- (100) CaIrGa₃ surface (space group I4mm), 4.2 Å film: r2SCAN+SOC (remark: doubtful: it includes the strain energy of another functional's geometry) surface energy per unit area 1.02 J m⁻²
- (110) Y₅PtAu₄ surface (space group P4/mmm), 7.5 Å film: vdW-DF3-opt2 (remark: doubtful: it includes the strain energy of another functional's geometry) surface energy per unit area 1.21 J m⁻²
- Nb8Au (space group I4/mmm), (101) surface, 9.5 Å film: r2SCAN+SOC (remark: doubtful: it includes the strain energy of another functional's geometry) surface energy per unit area 2.51 J m⁻²
- (100) NiSi₂P₃ surface (space group Imm2), 3.5 Å film: DFT (LDA) (remark: doubtful: it includes the strain energy of another functional's geometry) surface energy per unit area 0.97 J m⁻²
- (101) La₃Cu₄P₄O₂ surface (space group I4/mmm), 3.9 Å film: r2SCAN+rVV10 (remark: doubtful: it includes the strain energy of another functional's geometry) surface energy per unit area 1.18 J m⁻²
- (001) Y₂C surface (space group Fd3̄m), 12.8 Å film: DFT-PBEsol surface energy per unit area 0.97 J m⁻²
- YScSe2 (space group P-3m1), (11-20) surface, 9.5 Å film: DFT (LDA) (remark: doubtful: it includes the strain energy of another functional's geometry) surface energy per unit area 1.11 J m⁻²
- (010) TiCoNi₂Al₂ surface (space group Cmmm), 6.2 Å film: optPBE-vdW (remark: doubtful: it includes the strain energy of another functional's geometry) surface energy per unit area 1.48 J m⁻²
- (100) YNi₄Sb₂ surface (space group P4₂/mnm), 7.4 Å film: optPBE-vdW (remark: doubtful: it includes the strain energy of another functional's geometry) surface energy per unit area 1.33 J m⁻²
- (112̄0) Hg₃S₂Se surface (space group P3m1), 8.4 Å film: DFT-PBEsol (remark: doubtful: the cells may differ in a second way, such as a distortion that only some of them made, so their differences needn't come from the stated change) surface energy per unit area 0.20 J m⁻²
- In4GaAs5 (space group I-4m2), (100) surface, 8.5 Å film: MACE-MPA-0 (machine-learned potential) surface energy per unit area 0.46 J m⁻²
- (100) NaLaTiO₄ surface (space group P4/nmm), 5.6 Å film: DFT-HSE06 surface energy per unit area 0.98 J m⁻²
- (010) LaCoAl surface (space group P2₁/c), 8.8 Å film: SCAN+rVV10 (remark: doubtful: it includes the strain energy of another functional's geometry) surface energy per unit area 1.25 J m⁻²
- AgCu3Ni2Sn2 (space group R-3m), (11-20) surface, 8.6 Å film: DFT-PBEsol surface energy per unit area 1.10 J m⁻²
- La2Sb (space group Pnma), (001) surface, 21.0 Å film: DFT-PBEsol surface energy per unit area 0.93 J m⁻²
- (110) TaNbMoCr surface (space group F4̄3m), 8.9 Å film: SevenNet-l3i5 (machine-learned potential) surface energy per unit area 2.12 J m⁻²
- Sr2Zn2GeSn (space group P-6m2), (11-20) surface, 4.5 Å film: DFT-PBEsol surface energy per unit area 0.85 J m⁻²
- (100) Fe₂Pt₂Ni₃ surface (space group C2/m), 12.2 Å film: MACE-MPA-0 (machine-learned potential) surface energy per unit area 2.33 J m⁻²
- (101̄0) TiCu₂Al surface (space group P6₃/mmc), 10.6 Å film: optPBE-vdW (remark: doubtful: it includes the strain energy of another functional's geometry) surface energy per unit area 2.18 J m⁻²
- (001) TaNb₂W₈ surface (space group C2/m), 6.9 Å film: DFT-PBEsol surface energy per unit area 3.76 J m⁻²
- (100) antiperovskite Sr₃GeO surface (space group Pnma), 3.5 Å film: DFT-r2SCAN surface energy per unit area 0.71 J m⁻²
- (101) RbCaCl₃ surface (space group P4/mbm), 4.4 Å film: DFT-HSE06 surface energy per unit area 0.16 J m⁻²
- Ag5Al2 (space group I4/mmm), (110) surface, 8.7 Å film: DFT-r2SCAN surface energy per unit area 1.00 J m⁻²
- (100) BaCrO₄ surface (space group I4₁/amd), 7.8 Å film: DFT-HSE06 surface energy per unit area 0.22 J m⁻²